DFT results

| Formula | Space group | System | Method | Remark | Result |
|---|---|---|---|---|---|
| isolated neutral Mg–Cd atom pair | - | zero of energy at infinitely separated atoms, lowest electronic state obtained | scalar-relativistic r2SCAN | not checked against measurements | interaction energy (1.1 Å apart) 66.17 eV; interaction energy (1.2 Å apart) 43.33 eV; interaction energy (1.3 Å apart) 29.10 eV; interaction energy (1.4 Å apart) 20.06 eV; interaction energy (1.5 Å apart) 14.17 eV; interaction energy (1.6 Å apart) 10.21 eV |
| dried amorphous SiO2, with strained, exposed Si and 1.4 free OH per nm² | - | surface O atom (bonded to Si, and to Hf of the adsorbate; 0.9 Å below the adsorbate-free surface's top heavy atom; one of 2 alike) beside reacted HfBr4 (split into Br3Hf (on O and Si) and Br (on Si)), coverage 0.69 per nm² | r2SCAN on r2SCAN+rVV10 geometries | one small patch, and a learned potential made the glass; the surface is metastable, as it has a lower form; other products may be lower | Bader charge of O (ground state) -1.42 e; Bader charge of O (with the core hole, counting its charge) -0.82 e |
| 4H-SiC | - | F atom occupying a C lattice site, charge-state-specific ground-state geometry | HSE06 | it may have changed its form; not checked against measurements | transition level above the valence band top at -2% biaxial strain in the (001) plane (+1/0) 2.589 eV |
| amorphous Al2O3 with 7.2 OH per nm² | - | surface O atom (bonded to H and 2 Al; 2.4 Å below the surface's top heavy atom; one of 3 alike) | HSE06 ΔSCF on r2SCAN+rVV10 geometries | one small patch, and a learned potential made the glass; the surface is metastable, as it has a lower form | core-level O 1s binding energy (from the vacuum level, calibrated to one measured line) 537.49 eV; core-level O 1s binding-energy shift (relative to the substrate's own line) 1.50 eV |
| reaction [Ba(H2O)9]²⁺ ⇌ [Ba(OH)(H2O)7]⁺ + H2O + H⁺ in aqueous solution | - | - | PBE0-D3(BJ)/SMD//B3LYP-D4 with no outer waters and a literature proton hydration energy | the same calculation in ωB97M-V/SMD missed its lab check; the method's mean absolute error on like measurements is 4.1 log units | pKa at 25 °C 16.3 |
| gas-phase reaction e + AgI → Ag⁺ + I + 2e | - | - | B2GP-PLYP-D3(BJ)//ωB97X-D3(BJ) | not checked against measurements; includes a large, rough spin-orbit shift | thermochemical threshold energy at 0 K 9.93 eV |
| gas-phase reaction NbF4Br → NbF4 + Br | - | - | a collision-limit estimate on PBE0-D3(BJ) | not checked against measurements | log10 of an upper bound on the high-pressure rate constant in s⁻¹ (200 °C) -14.4; log10 of an upper bound on the high-pressure rate constant in s⁻¹ (300 °C) -9.0; log10 of an upper bound on the high-pressure rate constant in s⁻¹ (400 °C) -5.1 |
| H atom loss from gaseous ReO3H to form ReO3 | - | - | r2SCAN-D4//ωB97X-D3(BJ) | not checked against measurements | bond dissociation energy at 0 K 3.45 eV |
| Se adatom, S side, on free-standing monolayer Janus 2H-WSSe | - | - | rev-vdW-DF2 | not checked against measurements | formation energy when neutral (from solid Se) 1.32 eV |
| rock salt MgO | - | Na atom occupying a Mg lattice site, defects of charge -1, ignoring scattering from mobile carriers | PBEsol (partly with r2SCAN force constants) + T-matrix and Boltzmann transport | the same calculation in r2SCAN missed its lab check on dopants that give free carriers; the defect's scattering is probably a little low | lattice thermal conductivity at 300 K (1e17 defects/cm³) 54.2 W/(m K); lattice thermal conductivity at 300 K (1e18 defects/cm³) 54.2 W/(m K); lattice thermal conductivity at 300 K (1e19 defects/cm³) 53.8 W/(m K); lattice thermal conductivity at 300 K (1e20 defects/cm³) 50.4 W/(m K); lattice thermal conductivity at 300 K (1e21 defects/cm³) 36.0 W/(m K) |
| an isolated pair of neutral Ar and Tc atoms | - | lowest electronic state found, relative to the separate atoms | scalar-relativistic CCSD(T) | not checked against measurements | interaction energy (1.3 Å apart) 35.52 eV; interaction energy (1.4 Å apart) 24.19 eV; interaction energy (1.5 Å apart) 16.57 eV; interaction energy (1.6 Å apart) 11.42 eV; interaction energy (1.8 Å apart) 5.706 eV; interaction energy (2 Å apart) 2.965 eV |
| amorphous In-Ga-Zn-O (In:Ga:Zn = 5:1:6) | - | Zn atom (bonded to 4 O; to 5 O without the defect; 2.36 Å from the defect) at an O vacancy holding one H (charge +1; as H on metal; the missing O was bonded to 1 In and 3 Zn; nearest metals Zn at 1.8 Å, In at 2.1 Å, Zn at 2.4 Å, Zn at 2.4 Å and In at 3.6 Å) | HSE06 on r2SCAN geometries | such values missed their lab check; a learned potential made the glass | quadrupole coupling C_Q of ⁶⁷Zn 27.2 MHz |
| 4-atom Ag cluster on Ru(0001), with a full layer of H in fcc hollows | - | energetically preferred flat adsorption geometry | r2SCAN+rVV10 | - | shortest Ag-Ag distance within the cluster 2.74 Å; shortest distance to a surface H atom 2.09 Å; net Bader charge on the cluster 0.59 e; net Hirshfeld spin moment on the cluster 0.0 μB; adhesion energy against the free cluster frozen in this shape (positive if bound) 4.44 eV |
| GaAs(110) clean surface | - | reaction Al (adatom) + Ga (top layer) → Al (top layer) + Ga (adatom) (incorporation of an adatom), 1.35 nm² slab cell | r2SCAN+rVV10 | not checked against measurements; includes a rearrangement of the surface | incorporation energy (negative if favourable) -0.57 eV |
| monoclinic HfO2 | P2_1/c, monoclinic | H interstitial neighboring an Al atom occupying a Hf lattice site, charge 0, atom: O with 1 H at 0.98 Å, 1 Al at 2.18 Å and 2 Hf at 2.26 to 2.28 Å, 1.0 Å from the defect | PBEsol ΔSCF on r2SCAN geometries | such values missed their lab check | core-level O 1s binding-energy shift (relative to the same site in the perfect crystal) 1.76 eV; core-level O 1s binding-energy shift (relative to the mean over O's sites in the perfect crystal) 1.52 eV |
| bare (100)-oriented silicon surface with asymmetric dimers in a primitive (2×2) pattern | - | Hf atom (in Cl3Hf; bonded to 3 Cl, and to 2 Si of the surface) of the adsorbed product of the step HfCl4 → HfCl3* + Cl*, adsorbate coverage of 0.85 per nm² | PBEsol ΔSCF on r2SCAN+rVV10 geometries | not checked against measurements; the product may have lower forms; less sure, as electrons probably drifted into a level that the hole pulls down; less sure for a transition metal in a compound | core-level Hf 4f7/2 binding-energy shift (relative to Hf bonded to 4 Cl in gaseous HfCl4) -2.81 eV |
| gas-phase dissociative ionization e⁻ + SbHMe2 → SbHMe⁺ + CH3 + 2 e⁻ | - | - | PBE0-D3(BJ)//ωB97X-D3(BJ) | not checked against measurements | thermochemical threshold energy at 0 K 10.47 eV |
| perovskite SrTiO3 | - | (110) film at +0.5% biaxial strain, space group P1 | HSE06 on r2SCAN+rVV10 geometries | not checked against measurements; its symmetry isn't settled | theoretical band gap 3.5 eV |
| fragmentation of a free SbI molecule into Sb⁺ + I⁻ by inelastic electron scattering | - | - | ωB97M-V//ωB97X-D3(BJ) | not checked against measurements; an atom's spin-orbit lowering may be too small | thermochemical threshold energy at 0 K 7.66 eV |
| dissociation of adsorbed CH2C(O)CCO into adsorbed CHC(O)CCO and H on Ir(211) | - | - | r2SCAN+rVV10//rev-vdW-DF2 | the same calculation in rev-vdW-DF2 missed its lab check | activation barrier from the adsorbed reactant 0.67 eV |
| TiAlN2 | I4_1/amd, tetragonal | H interstitial, another low-energy configuration, H with 1 neighboring N, 1.00 Å from the closest N site of the perfect crystal | r²SCAN | - | Bader charge of H 0.24 e; Bader volume of H 1.8 Å³ |
| gaseous Sn(CH2Ph)Cl3 | - | name: (benzyl)trichlorotin | binary-encounter-Bethe (BEB) theory on Hartree-Fock orbitals with an ωB97M-V threshold | not checked against measurements | electron-impact ionization rate coefficient (Maxwellian electrons, kT = 2 eV) 6.3e-16 m³/s; electron-impact ionization rate coefficient (Maxwellian electrons, kT = 3 eV) 5.1e-15 m³/s; electron-impact ionization rate coefficient (Maxwellian electrons, kT = 5 eV) 3.4e-14 m³/s; electron-impact ionization rate coefficient (Maxwellian electrons, kT = 10 eV) 1.8e-13 m³/s |
| coherent epitaxial W layer on the clean TiN(111) surface with Ti as the outermost substrate layer | - | 2-monolayer film | r2SCAN+rVV10 | the slab's magnetism may be an artefact | work function 4.55 eV; shortest distance from the first layer to substrate Ti 2.74 Å; Bader charge per atom of the first layer -0.45 e; magnitude of the top layer's Hirshfeld spin moment per atom 0.00 μB; top layer's d-band centre relative to the Fermi level 0.15 eV |
| RuAl (110) surface, bare before adsorption, with 16.0 × 10¹⁴ F atoms/cm² adsorbed | - | lateral cell area of 1.00 nm² | r2SCAN+rVV10 | a rebuilt layer, which a real surface needn't reach; from a provisional projection; r2SCAN+rVV10's magnetism here may be an artefact | mean ICOHP of the intact back bonds to Al before the modification (surface Ru bonded to 1 F of the added atoms) -1.68 eV; mean ICOHP of the intact back bonds to Al after the modification (surface Ru bonded to 1 F of the added atoms) -1.27 eV |